Simulation summary

With PBE+D3(BJ), we obtain for a sheet of ReMoS2Se2 (C2/m) (2 layers) a cleavage energy Ecl of 0.57 J/m2.